[TM] (110) orthorhombic RuWO5 surface (Amm2, No. 38), 5.4 Å thin film: E_vac − E_CBM = 5.90 eV
[vdW-DF2] (11-20) hexagonal YSeF surface (P63/mmc, No. 194), 9.9 Å thin film: E_vac − E_CBM = 4.48 eV
[PBEsol] CsAuSe2S (C2/c), (001) surface, 10.6 Å film: E_vac − E_CBM = 3.38 eV
[HSE06] (010) orthorhombic ScGa2N3 surface (Cmc21, No. 36), 8.6 Å thin film: E_vac − E_CBM = 3.00 eV
[HSE06] (001) triclinic Ba2PN3 surface (P-1, No. 2), 6.3 Å thin film: E_vac − E_CBM = 0.66 eV
[r2SCAN] (110) monoclinic RbTlS surface (C2/m, No. 12), 4.2 Å thin film: E_vac − E_CBM = 1.99 eV
[r2SCAN] monoclinic MnNiS4 (C2/m, No. 12), 2D form, 1L: E_vac − E_CBM = 5.83 eV
[HSE06] PbZrO3 (P21/c), (110) surface, 8.7 Å film: E_vac − E_CBM = 2.43 eV
[HSE06] (010) orthorhombic CsBr3 surface (Pnma, No. 62), 13.1 Å thin film: E_vac − E_CBM = 3.43 eV
[PBEsol] (001) orthorhombic Bi2SSe2 surface (Pnma, No. 62), 5.8 Å thin film: E_vac − E_CBM = 4.42 eV
[LDA] (11-20) trigonal SrBeSbH surface (P3m1, No. 156), 8.4 Å thin film: E_vac − E_CBM = 3.40 eV
[HISS+SOC] (100) orthorhombic Hg2Zn3S5 surface (Imm2, No. 44), 3.9 Å thin film: E_vac − E_CBM = 3.45 eV
[HSE03] (100) tetragonal MgCd4O5 surface (I-4, No. 82), 7.8 Å thin film: E_vac − E_CBM = 5.09 eV
[r2SCAN] BaScAgS2Se (Cmcm), (110) surface, 7.7 Å film: E_vac − E_CBM = 2.54 eV
[PBEsol] Pb3Sn2Se5, film with its surfaces parallel to the (010) planes, approx. thickness: 9 Å, orientation: {100} (parent cubic basis), substitution: Zn for outermost Sn: E_vac − E_CBM = 4.33 eV
[HSEsol+SOC] CaTi2WO8 (C2/m), (010) surface, 9.6 Å film: E_vac − E_CBM = 4.84 eV
[TM] Pb4SnS2Se3 (Cm), (010) surface, 6.4 Å film: E_vac − E_CBM = 3.84 eV
[optB86b-vdW] (11-20) hexagonal Ca2Cu2PAs surface (P-6m2, No. 187), 8.1 Å thin film: E_vac − E_CBM = 3.25 eV
[r2SCAN] (11-20) rhombohedral RuTlF6 surface (R-3m, No. 166), 11.5 Å thin film: E_vac − E_CBM = 7.01 eV
[HSE06] CsInVCl6 (P312), (11-20) surface, 13.0 Å film (remark: not the ground state): E_vac − E_CBM = 3.46 eV
[HSE06] (001) tetragonal Rb2PdH2 surface (I4/mmm, No. 139), 12.7 Å thin film: E_vac − E_CBM = 0.59 eV
[HSE06] (001) scheelite GdVO4 surface, 11.3 Å thin film: E_vac − E_CBM = 3.91 eV
[PBEsol] (100) orthorhombic SrNi2ZnF8 surface (Cmmm, No. 65), 10.2 Å thin film: E_vac − E_CBM = 6.37 eV
[HISS] FeNb2O6 (C2/m), (001) surface, 6.0 Å film: E_vac − E_CBM = 1.84 eV
[HSE06] (10-11) trigonal Cs3Bi2Cl9 surface (P321, No. 150), 10.8 Å thin film: E_vac − E_CBM = 2.90 eV
[WC] Hf2Pt2S3Se5, sheet (remark: doubtful): E_vac − E_CBM = 4.95 eV
[HSEsol] (001) tetragonal Cs4RuO4 surface (I4/m, No. 87), 11.8 Å thin film (remark: not the ground state): E_vac − E_CBM = 1.00 eV
[PBEsol] HfSnSSe3, neutral S-on-Sn antisite in a sheet, 24-atom cell (remark: doubtful): E_vac − E_CBM = 5.45 eV
[MS-B86bl] (11-20) trigonal CsLiTiF6 surface (P312, No. 149), 5.3 Å thin film: E_vac − E_CBM = 3.21 eV
[HISS] MgSnO2 (Pmm2), sheet, 2 layers (remark: doubtful): E_vac − E_CBM = 1.75 eV
[HSE06] (100) tetragonal MgAg2GeO4 surface (I-4, No. 82), 7.5 Å thin film: E_vac − E_CBM = 4.91 eV
[MS1] (100) tetragonal HgZn2Te3 surface (I-4m2, No. 119), 8.8 Å thin film: E_vac − E_CBM = 3.78 eV